First-principles data

We ran PBEsol on triclinic BaAg₂SnSe₃Te (space group P1) (ε_biax = -3% in the (001) plane) and found that its volume is 27.4 Å³ per atom.
When triclinic C₆H₆N₂O₂Te (space group P1̄) (at p = 2 GPa) is calculated with r2SCAN+D3(BJ), the lattice constant a is 4.762 Å, the lattice constant b is 5.698 Å, the lattice constant c is 12.87 Å, the density is 2.569 g/cm³, the mean distance to the nearest neighbour is 1.183 Å and the shortest distance from C to its first shell of neighbours is 1.078 Å.
When monoclinic Pb₃GeO₈ (space group P2) (ε_biax = -3% in the (001) plane) is calculated with PET-OMat-S (machine-learned potential), the volume is 12.7 Å³ per atom.
We ran PET-MAD-S 1.6 (machine-learned potential) on SrSiCl6 (space group Fm-3m) and found that its lowest optical phonon at the zone centre (negative if imaginary) is -65.26 cm⁻¹.
When rocksalt potassium bromide (space group Fm3̄m) (uniaxially strained by +3% along [111], zero transverse strain) is calculated with PBEsol, the static permittivity is 5.7. In the lab, unstrained KBr (Fm-3m) shows a static permittivity of 4.88 (300 K).
We ran WC on monoclinic Ta₄Pd₃Au (space group Pm) and found that its density of states within about 0.2 eV of the Fermi level is 0.706 states/eV per atom.
We ran MS0 on orthorhombic LiNi₅ (space group Cmmm) (remark: doubtful: it includes the strain energy of another functional's geometry) and found that its energy of formation is 0.02 eV per atom.
We ran SevenNet-l3i5 (machine-learned potential) on monoclinic Pb₄SbBr₅ (space group C2/m) (remark: without LO-TO splitting) and found that its top optical phonon is 112 cm⁻¹.
We ran HSE06 on tetragonal Mn₄FePtNi₄ (space group P4mm) and found that its density of states within about 0.2 eV of the Fermi level is 0.190 states/eV per atom, its spin polarisation near the Fermi level is 23.08 % and its largest spin moment on one atom is 4.069 μB.
We ran PBEsol on monoclinic K₂TeBr₄I₂ (space group C2/m) and found that its volume is 36.1 Å³ per atom.
When rhombohedral InSbSe₂ (space group R3̄m) is calculated with PBEsol, the elastic constant C44 is 40.95 GPa, the Poisson's ratio (Hill average) is 0.292, the longitudinal speed of sound in a polycrystal is 3.482 km/s, the transverse speed of sound in a polycrystal is 1.889 km/s and the elastic Debye temperature is 211.5 K.
We ran PBEsol on Ti2CrIr2CuGa2 (space group P-4m2) and found that its density of states within about 0.2 eV of the Fermi level is 0.539 states/eV per atom, its spin polarisation near the Fermi level is -44.43 % and its largest spin moment on one atom is 1.289 μB.